Simulation summary

Al6 As1 N4 P1 [Cm] by r2SCAN => reciprocal of the direction-averaged inverse hole effective mass 1.003 m_e, GH 87.03 GPa, modulus of elasticity (Hill average) 219.7 GPa, E_mix (ref. Al₃N₂P and Al₃N₂As, both Cmc21) 1.555 meV per atom, Poisson's ratio (Hill) 0.262, polycrystalline longitudinal sound velocity 8.913 km/s
Au1 Ir2 Zn4 [Cmmm], V_{Au} (q = 0), simulation box of 28 atoms by PBEsol => electronic DOS in a window of about ±0.4 eV centered on the Fermi energy 0.323 states/eV per atom
Cr3 Cu2 Sb1 Se8 [R3̄m], Hᵢ (q = 0), 28-atom supercell, referenced to the pure elements by PBEsol => E_f 0.64 eV
B1 K1 O2 [R3̄c], V_{B} (q = 0), 48-atom supercell, referenced to the pure elements by PBEsol => E_f 8.48 eV
Ge1 O4 Ti1 [Cm], V_{O} (q = 0) (site 1 of 8), simulation box of 36 atoms by HSE06 => calculated largest energy gap near the Fermi level 3.377 eV, calculated energy separation between the highest filled and lowest empty states 3.377 eV
Eu1 In1 Pt4 [F4̄3m], Sr_{Eu}, 1 out of 4 by HSE06 => electronic DOS in a window of about ±0.4 eV centered on the Fermi energy 0.375 states/eV per atom, spin polarization ratio near the Fermi energy 21.64 %, total spin moment per cell 20.75 μ_B, largest single-site spin moment (m_max) 6.874 μ_B
As4 B1 Ga2 In1 [Cm] by MACE-MPA-0 (machine-learned potential) (remark: without LO-TO splitting) => highest Γ-point phonon frequency 433 cm⁻¹
Ga4 Mn1 [Im3̄m], Ag_{Ga}, 1 out of 32 by LDA => electronic DOS in a window of about ±0.4 eV centered on the Fermi energy 0.425 states/eV per atom, total spin moment per cell 0.000 μ_B, largest single-site spin moment (m_max) 0.691 μ_B